DFT results

- CoIn2 [P4/mmm, tetragonal]: BEEF-vdW lowest Γ-point phonon frequency excluding acoustic modes (imaginary reported as negative) 70.68 1/cm
- MoGeO2 [R-3m], -2% uniaxial strain along [11-20]: SevenNet-0 (machine-learned potential) lowest Γ-point phonon frequency excluding acoustic modes (imaginary reported as negative) 67.76 1/cm
- MgZnPbSnTe4 [P2/m, monoclinic]: DFT (PBEsol) lowest Γ-point phonon frequency excluding acoustic modes (imaginary reported as negative) 23.83 1/cm
- Sr2PtAl [R3m, rhombohedral]: WC lowest Γ-point phonon frequency excluding acoustic modes (imaginary reported as negative) 73.15 1/cm
- SrCu3O4 [Cmmm, orthorhombic], uniaxially strained by -1% along [010]: MACE-MPA-0 (machine-learned potential) lowest Γ-point phonon frequency excluding acoustic modes (imaginary reported as negative) 87.45 1/cm
- MgLu2SnO6 [R-3, rhombohedral]: DFT-LDA lowest Γ-point phonon frequency excluding acoustic modes (imaginary reported as negative) 125.0 1/cm, orientationally averaged electronic relative permittivity εr,∞ 4.089, zero-frequency electronic refractive index (directional average) 2.022, optical anisotropy Δn (ne − no) -0.010
- ScTaO4 [Cmmm]: HISS lowest Γ-point phonon frequency excluding acoustic modes (imaginary reported as negative) 66.61 1/cm
- delta′-niobium nitride [P6_3/mmc, hexagonal], [1-100] axis strained by +1.5%, remaining dimensions unchanged: r2SCAN meta-GGA lowest Γ-point phonon frequency excluding acoustic modes (imaginary reported as negative) 164.3 1/cm
- BeHg2Zn2Se5 [I-4m2, tetragonal]: PET-OMAD-S (machine-learned potential) lowest Γ-point phonon frequency excluding acoustic modes (imaginary reported as negative) 26.94 1/cm, direction-averaged lattice contribution to the thermal conductivity at 300 K 2.171 W/(m K), κL (⊥ c, 300 K) 2.667 W/(m K), Tr(κL)/3 at 300 K with zero isotopic mass variance 2.199 W/(m K)
- CuAlSnS4 [I-4, tetragonal]: HISS lowest Γ-point phonon frequency excluding acoustic modes (imaginary reported as negative) 91.22 1/cm
- CoAgSn4 [P4/mmm, tetragonal]: HSE06 hybrid DFT lowest Γ-point phonon frequency excluding acoustic modes (imaginary reported as negative) 44.36 1/cm
- Ba2AuCu [R3m], -2.4% uniaxial strain along [1-100]: r2SCAN meta-GGA lowest Γ-point phonon frequency excluding acoustic modes (imaginary reported as negative) 43.93 1/cm
- Sr3CuAg2As3 [R32, rhombohedral], -1% (10-10) biaxial strain: DFT (PBEsol) lowest Γ-point phonon frequency excluding acoustic modes (imaginary reported as negative) 69.41 1/cm
- RuGaGe [F-43m]: DFT (PBEsol) lowest Γ-point phonon frequency excluding acoustic modes (imaginary reported as negative) 182.4 1/cm
- hexagonal MnCoGe [P6_3/mmc, hexagonal]: DFT (PBEsol) lowest Γ-point phonon frequency excluding acoustic modes (imaginary reported as negative) 98.83 1/cm
- InGa5P4As2 [P3m1, trigonal], in the InAl5P4As2 lattice: DFT (PBEsol) lowest Γ-point phonon frequency excluding acoustic modes (imaginary reported as negative) 35.95 1/cm
- MoVIr2 [P4/mmm, tetragonal]: PET-OMat-S (machine-learned potential) lowest Γ-point phonon frequency excluding acoustic modes (imaginary reported as negative) 90.23 1/cm
- AgCuGa2 [Pmm2, orthorhombic]: DFT (PBEsol) lowest Γ-point phonon frequency excluding acoustic modes (imaginary reported as negative) 46.85 1/cm
- AgInGa4S4Se4 [P-42m], +0.75% shear strain between [110] and [001]: PET-OMAD-S (machine-learned potential) lowest Γ-point phonon frequency excluding acoustic modes (imaginary reported as negative) 21.54 1/cm
- LaYCdZn [P4mm, tetragonal]: HSE06 hybrid DFT lowest Γ-point phonon frequency excluding acoustic modes (imaginary reported as negative) 82.09 1/cm
- Sc3Rh2 [P-3m1, trigonal]: DFT (PBEsol) lowest Γ-point phonon frequency excluding acoustic modes (imaginary reported as negative) 130.9 1/cm
- LaCuAl2Ga [I4mm, tetragonal]: DFT-LDA lowest Γ-point phonon frequency excluding acoustic modes (imaginary reported as negative) 110.2 1/cm
- Al3B3As4Sb2 [P3m1, trigonal], +1.5% (0001) biaxial strain: DFT (PBEsol) lowest Γ-point phonon frequency excluding acoustic modes (imaginary reported as negative) 39.75 1/cm
- CdPb2I6 [C2/m, monoclinic]: rVV10 lowest Γ-point phonon frequency excluding acoustic modes (imaginary reported as negative) 13.97 1/cm
- CdGaAsTe [R3m]: MACE-MPA-0 (machine-learned potential) lowest Γ-point phonon frequency excluding acoustic modes (imaginary reported as negative) 39.66 1/cm
- InSe (indium monoselenide) [C2/m, monoclinic], [001] axis strained by -4.5%, remaining dimensions unchanged: vdW-DF2 lowest Γ-point phonon frequency excluding acoustic modes (imaginary reported as negative) 51.45 1/cm
- FePtNi10 [C2/m, monoclinic]: r2SCAN meta-GGA lowest Γ-point phonon frequency excluding acoustic modes (imaginary reported as negative) 113.7 1/cm
- TiPtSSe3 [Pm, monoclinic]: rVV10 lowest Γ-point phonon frequency excluding acoustic modes (imaginary reported as negative) 86.96 1/cm
- YOF (yttrium oxyfluoride) [P4/nmm, tetragonal]: DFT (PBEsol) lowest Γ-point phonon frequency excluding acoustic modes (imaginary reported as negative) 122.6 1/cm
- AgBS2 [C2/c], -1% biaxial strain in the (001) plane: HSE06+D3 lowest Γ-point phonon frequency excluding acoustic modes (imaginary reported as negative) 48.86 1/cm
- ordered Mg0.25Hg0.75O [Cmmm, orthorhombic]: PET-OMat-S (machine-learned potential) lowest Γ-point phonon frequency excluding acoustic modes (imaginary reported as negative) -211.7 1/cm
- Zr5TaSi4 [P4/m, tetragonal]: DFT (PBEsol) lowest Γ-point phonon frequency excluding acoustic modes (imaginary reported as negative) 107.4 1/cm, ρph(300 K) in the ab plane 22.15 uOhm cm, c-axis resistivity due to electron-phonon scattering at 300 K 21.21 uOhm cm, λep 0.273, mean free path of electrons at 300 K 7.468 nm